We ran SevenNet-0+D3(BJ) (machine-learned potential) on glaserite-type Na$_{2}$BaMgP$_{2}$O$_{8}$ (P$\bar{3}$m1) and found that its formation energy is -2.69 eV per atom.